Computed values

DFT-PBE run on hexagonal BaAl5O9 (No. 194), C_O center (site 1 of 3), 1 out of 18 finished: lattice constant a = 5.737 Å, lattice constant c = 13.58 Å, mean distance from the doped site to its 2 nearest neighbours = 1.972 Å, change in volume per atom = 1.737 %
optB86b-vdW run on 2H-tantalum(IV) sulfide, 2D sheet, 1 monolayer (remark: doubtful: it includes the strain energy of another functional's geometry) finished: energy of formation = -1.14 eV/atom